triclinic C₆H₁₀Cl₄N₄Sn in #2
functional: r²SCAN+D3(BJ)-ATM
computed lowest direct bandgap: 1.865 eV

orthorhombic RuCrSb₂ in #26
functional: r²SCAN
ΔHf: -0.1 eV/atom